r2SCAN predicts that TlAsO3 [R-3] has a share of Tl s in the valence edge of 51 %.

r2SCAN predicts that Tl2SbAsO6 [P-31c] has a share of Tl s in the valence edge of 51 %.